compound & space group & system & functional & remark & result \\
\hline
HfSTe & P3m1, trigonal & 2D sheet, thickness of 3 layers & optB86b-vdW & - & density of electronic states g(E) within roughly 0.2 eV on either side of the Fermi level 0.212 states/eV per atom \\
Au₅Cu (010) surface & Amm2, orthorhombic & d_slab = 4.3 Å & DFT (r2SCAN) & doubtful & density of electronic states g(E) within roughly 0.2 eV on either side of the Fermi level 0.262 states/eV per atom \\
AgMo₅ (100) surface & P2/m, monoclinic & d_slab = 5.3 Å & DFT (PBEsol) & - & density of electronic states g(E) within roughly 0.2 eV on either side of the Fermi level 0.847 states/eV per atom \\
Ag₄Al₃ & - & (100)-oriented slab, around 11 Å thick, {211} surface in the parent cubic setting, substitutional Hg on the outermost Ag sites & DFT (r2SCAN) & doubtful & density of electronic states g(E) within roughly 0.2 eV on either side of the Fermi level 0.249 states/eV per atom \\
MgPtCuIn & F-43m & - & DFT (r2SCAN) & - & density of electronic states g(E) within roughly 0.2 eV on either side of the Fermi level 0.279 states/eV per atom; Fermi-surface average of vF 11.87 10⁵ m/s \\
WRu3 & I4/mmm & (100) surface, 5.7 Å film & optB88-vdW & doubtful & density of electronic states g(E) within roughly 0.2 eV on either side of the Fermi level 1.202 states/eV per atom \\
Al₂AuTi₃ (010) surface & Cmmm, orthorhombic & d_slab = 11.7 Å & DFT (PBEsol) & - & density of electronic states g(E) within roughly 0.2 eV on either side of the Fermi level 1.259 states/eV per atom \\
CaCuBi & P-62m & (10-10) surface, 18.6 Å film & vdW-DF3-opt1 & - & density of electronic states g(E) within roughly 0.2 eV on either side of the Fermi level 0.074 states/eV per atom \\